Crystal & Space group & Theory & Computed band gap [eV] \\
\hline
NH$_{3}$OF$_{4}$ & R3 & HSE & 5.35 \\
BaSi$_{2}$B$_{2}$O$_{8}$ & P321 & HSE & 7.24 \\